{"formula": "C12H12N2Te2", "sg": "No. 2", "case": "under uniaxial strain of +3% in the [001] direction, other dimensions fixed", "xc": "r2SCAN+rVV10", "m_h* (harmonic average over directions) [m₀]": 1.382, "E_strain [meV per atom]": 0.510, "axial stress under uniaxial loading (tensile positive) [GPa]": 0.464}
{"formula": "LiBi2NbO6", "sg": "No. 14", "xc": "r2SCAN+D3(BJ)", "m_h* (harmonic average over directions) [m₀]": 0.988}
{"formula": "Cs2Na2ZrSe4", "sg": "C222", "xc": "DFT-r2SCAN", "m_h* (harmonic average over directions) [m₀]": 1.430}
{"formula": "AlGaP2Te4Se4", "sg": "No. 1", "case": "+1% uniaxial strain parallel to [100]", "xc": "DFT-r2SCAN", "remark": "doubtful", "m_h* (harmonic average over directions) [m₀]": 0.568}